Simulation summary

DFT (PBEsol) run on monoclinic Sc5S7 (#12) finished: ρ = 3.34 g/cm³, decomposition energy (negative if stable) = 37 meV/atom, Fermi-level density of states = 0.22 per eV per atom
r2SCAN meta-GGA run on monoclinic CdZn2S3 (#9) finished: ρ = 4.40 g/cm³, decomposition energy (negative if stable) = 10 meV/atom, E_coh = 3.06 eV per atom
r2SCAN meta-GGA run on Zr8BC7 (Fm-3m) finished: ρ = 6.46 g/cm³, E_coh = 7.49 eV per atom, Fermi-level density of states = 0.184 per eV per atom
r2SCAN meta-GGA run on tetragonal BaMgSi (#129) finished: ρ = 3.70 g/cm³, decomposition energy (negative if stable) = -98 meV/atom, E_coh = 3.28 eV per atom, Fermi-level density of states = 0.08 per eV per atom [experiment: density = 3.76 g/cm³ (anti-PbFCl type, from cell volume, X-ray)]
r²SCAN+rVV10 run on orthorhombic Y2Ni2Sn (#71) finished: ρ = 7.01 g/cm³, decomposition energy (negative if stable) = 21 meV/atom, E_coh = 4.99 eV per atom, Fermi-level density of states = 0.67 per eV per atom
r2SCAN meta-GGA run on Zr4CO (Pnc2) finished: ρ = 6.61 g/cm³, decomposition energy (negative if stable) = 70 meV/atom, E_coh = 6.84 eV per atom, Fermi-level density of states = 0.66 per eV per atom
r2SCAN meta-GGA run on trigonal SrIr2O6 (#162) finished: ρ = 7.46 g/cm³, decomposition energy (negative if stable) = 13 meV/atom, E_coh = 5.08 eV per atom
r²SCAN+rVV10 run on CsTl3Bi2 (Cmmm) finished: ρ = 8.67 g/cm³, E_coh = 2.20 eV per atom, Fermi-level density of states = 0.515 per eV per atom
OFR2 run on cubic Ti4C3N (#221) finished: ρ = 5.08 g/cm³, Fermi-level density of states = 0.23 per eV per atom
r2SCAN meta-GGA run on monoclinic Mg6AgIn3 (#11) finished: ρ = 4.59 g/cm³, decomposition energy (negative if stable) = 36 meV/atom, E_coh = 2.14 eV per atom, Fermi-level density of states = 0.36 per eV per atom
r2SCAN meta-GGA run on Chevrel-phase DyMo6Se8 finished: ρ = 7.38 g/cm³, decomposition energy (negative if stable) = 14 meV/atom, Fermi-level density of states = 0.51 per eV per atom
DFT (PBEsol) run on triclinic Pb7ZnZr8O24 (#1) finished: ρ = 7.61 g/cm³, decomposition energy (negative if stable) = 62 meV/atom
DFT-LDA run on hexagonal SrLa2Cu6 (#191) finished: ρ = 7.09 g/cm³, decomposition energy (negative if stable) = 33 meV/atom, Fermi-level density of states = 0.61 per eV per atom
r²SCAN+rVV10 run on hexagonal Mg4Pt2AlSi (#187) finished: ρ = 6.57 g/cm³, decomposition energy (negative if stable) = -12 meV/atom, E_coh = 4.21 eV per atom, Fermi-level density of states = 0.15 per eV per atom
r²SCAN+rVV10 run on orthorhombic GdO(NO2) (#39) finished: ρ = 5.62 g/cm³, decomposition energy (negative if stable) = 88 meV/atom, E_coh = 5.51 eV per atom
vdW-DF-cx run on orthorhombic Y2Co2Al (#71) finished: ρ = 5.96 g/cm³, decomposition energy (negative if stable) = -16 meV/atom, Fermi-level density of states = 0.84 per eV per atom
r2SCAN meta-GGA run on orthorhombic Zr3TiN4 (#65) finished: ρ = 6.84 g/cm³, decomposition energy (negative if stable) = 56 meV/atom, E_coh = 7.01 eV per atom, Fermi-level density of states = 0.36 per eV per atom
r²SCAN+rVV10 run on Sc3Te2Se2 (C2/m) finished: ρ = 5.19 g/cm³, decomposition energy (negative if stable) = 15 meV/atom, E_coh = 5.00 eV per atom, Fermi-level density of states = 0.32 per eV per atom
r2SCAN meta-GGA run on orthorhombic CrB, spin-restricted finished: ρ = 6.35 g/cm³, E_coh = 5.25 eV per atom, Fermi-level density of states = 0.61 per eV per atom [experiment: CrB (Cmcm): density = 6.2 g/cm³ (single crystal)]
HSEsol run on monoclinic PbMg12Zn11Se24 (#6) finished: ρ = 4.37 g/cm³, decomposition energy (negative if stable) = 49 meV/atom
r2SCAN meta-GGA run on tetragonal Fe8Ga (#139) finished: ρ = 7.96 g/cm³, decomposition energy (negative if stable) = 18 meV/atom, E_coh = 4.50 eV per atom, Fermi-level density of states = 0.54 per eV per atom
r2SCAN meta-GGA run on PtSnO4 (I41md) finished: ρ = 9.10 g/cm³, decomposition energy (negative if stable) = 18 meV/atom, E_coh = 4.61 eV per atom
r²SCAN+rVV10 run on trigonal Y3Bi2Se (#164) finished: ρ = 7.40 g/cm³, decomposition energy (negative if stable) = 18 meV/atom, E_coh = 4.89 eV per atom, Fermi-level density of states = 0.28 per eV per atom
r2SCAN meta-GGA run on monoclinic Ta12V36BC12 (#6), spin-restricted finished: ρ = 9.38 g/cm³, E_coh = 6.30 eV per atom, Fermi-level density of states = 0.535 per eV per atom
r2SCAN meta-GGA run on GdCu4Hg (F-43m) finished: ρ = 10.99 g/cm³, decomposition energy (negative if stable) = -15 meV/atom, E_coh = 3.57 eV per atom, Fermi-level density of states = 0.44 per eV per atom
r²SCAN+rVV10 run on La2Te (I4/mmm) finished: ρ = 7.07 g/cm³, decomposition energy (negative if stable) = -8 meV/atom, E_coh = 4.89 eV per atom, Fermi-level density of states = 0.88 per eV per atom
r²SCAN+rVV10 run on orthorhombic MgCd3Te4 (#38) finished: ρ = 5.28 g/cm³, decomposition energy (negative if stable) = 2 meV/atom, E_coh = 2.62 eV per atom
r2SCAN meta-GGA run on Y2Ir3Si5 (Ibam) finished: ρ = 9.00 g/cm³, decomposition energy (negative if stable) = -42 meV/atom, E_coh = 6.34 eV per atom, Fermi-level density of states = 0.33 per eV per atom
DFT (PBEsol) run on tetragonal MoSi (#129) finished: ρ = 7.48 g/cm³, decomposition energy (negative if stable) = 47 meV/atom, Fermi-level density of states = 0.32 per eV per atom
DFT (PBEsol) run on tetragonal HfZrC2 (#123) finished: ρ = 9.78 g/cm³, decomposition energy (negative if stable) = 4 meV/atom, Fermi-level density of states = 0.14 per eV per atom
r2SCAN meta-GGA run on TiSn4O10 (P-1) finished: ρ = 6.42 g/cm³, decomposition energy (negative if stable) = 21 meV/atom, E_coh = 5.18 eV per atom
r2SCAN meta-GGA run on cubic Mg2Ge3O8 (#212) finished: ρ = 4.67 g/cm³, decomposition energy (negative if stable) = 47 meV/atom, E_coh = 5.09 eV per atom